DFT results

monoclinic HfO2 [P21/c], Al on Hf's site next to Lu on Hf's site, charge -2, atom: O with 1 Al at 1.86 Å, 1 Hf at 2.07 Å and 1 Lu at 2.21 Å, 1.9 Å from the defect by r²SCAN ΔSCF (remark: such values missed their lab check) => core-level O 1s binding-energy shift (relative to the same site in the perfect crystal) -0.93 eV, core-level O 1s binding-energy shift (relative to the mean over O's sites in the perfect crystal) -1.18 eV, initial-state part of the O 1s shift (relative to the same site in the perfect crystal) -1.07 eV, final-state (screening) part of the O 1s shift (relative to the same site in the perfect crystal) 0.14 eV